Computed values

ScCu₂O₄ (C2/c), Zr_Sc, substituted fraction x = 1/4 | HSE06 hybrid DFT | total magnetic moment per cell: 5 Bohr magnetons | maximum site-projected spin moment: 0.682 Bohr magnetons
Sc₃Si (Pnma), neutral V_Sc (12-fold site), simulation box of 32 atoms | DFT (PBEsol) | density of states within about 0.4 eV of the Fermi energy: 1.312 states/eV per atom
BaVO₂H (Pmmm) | r2SCAN meta-GGA | density of states within about 0.4 eV of the Fermi energy: 0.284 states/eV per atom | spin polarization P close to the Fermi level: 99.01 % | maximum site-projected spin moment: 1.816 Bohr magnetons
In₃GaAl₄As₈ (Pm), B_Al (site 2 of 4), x_B = 12.5% | HSE06 hybrid DFT | cell parameter a: 8.176 Å | b-axis lattice constant: 4.086 Å | unit-cell parameter c: 12.24 Å | avg. dopant–NN distance (4 neighbors): 2.173 Å | relative change in volume per atom: -3.025 %
RuRh₅Ni₂ (I4/mmm), Ag_Ru, substituted fraction x = 1/4 | PBEsol+DMFT | largest persistent d-electron local moment in the paramagnet: 0.418 Bohr magnetons | max. instantaneous d moment: 1.656 Bohr magnetons
La3ZnIn2 (P4/mmm), (110) surface, 10.6 Å film | r2SCAN+rVV10+SOC (remark: doubtful: it includes the strain energy of another functional's geometry) | surface energy per unit area: 0.95 J m⁻²
MgTi₄N₅ (Immm), (001) slab, film thickness 14.9 Å | BEEF-vdW | density of states within about 0.2 eV of the Fermi energy: 0.438 states/eV per atom
Pd3CuGa2 (P4/mmm), (101) surface, 11.7 Å film | DFT (PBEsol) | theoretical energy gap: 0.00 eV
RhCo3Al4 (P4/mmm), neutral Co vacancy (site 1 of 2), 32-atom cell, from the pure elements | SOGGA11 (remark: doubtful: it includes the strain energy of another functional's geometry) | formation energy E_f: 0.88 eV
CsCo₂S₂ (I4/mmm), (100) slab, film thickness 7.4 Å | DFT-LDA | magnetic moment: 0.00 μB per atom
RbTlS₅ (Cm), neutral V_Tl, 28 atoms per supercell, pure elements as reference | MACE-MPA-0 (machine-learned potential) | formation energy E_f: 0.83 eV
RuSn (Cmmm) | DFT (PBEsol) | magnetic moment: 0.21 μB per atom